{"compound": "monoclinic ZrO₂", "system": "Cl–La complex (ClO–LaZr), charge -1, spin 1/2, on the O site with 3 Zr at a mean 2.09 Å, about C1 symmetry, nucleus: Cl with 2 Zr at 2.46 to 2.49 Å, 2 O at 2.60 to 2.67 Å and 1 La at 2.78 Å, part of the defect, 2.49 Å from the atom with the most spin", "method": "HSE06", "remark": "the sign means little, as η is near 1", "eQV_zz/h for ³⁵Cl [MHz]": -12.0, "asymmetry parameter η": 0.98}
{"compound": "4H-SiC", "space_group": "P63mc", "system": "As on Si's site next to Cl on C's site, 4H polytype, charge -1, spin 1/2, on the hexagonal site of C and the hexagonal site of Si, about C1 symmetry, nucleus: Cl with 2 Si at 2.12 to 2.40 Å, part of the defect, 2.4 Å from the atom with the most spin", "method": "r2SCAN on HSE06 geometries", "eQV_zz/h for ³⁵Cl [MHz]": -23.3, "spin density integrated over the atom's Voronoi cell [electrons]": 0.019}
{"compound": "sapphire (Al₂O₃)", "system": "Cl–Y complex (ClO–YAl), charge 0, spin 1/2, about C1 symmetry, nucleus: Cl with 3 Al at 2.12 to 2.24 Å and 1 Y at 2.44 Å, part of the defect, 2.44 Å from the atom with the most spin", "method": "r2SCAN on HSE06 geometries", "remark": "this charge is never the stable one", "eQV_zz/h for ³⁵Cl [MHz]": 17.1, "spin density integrated over the atom's Voronoi cell [electrons]": 0.084}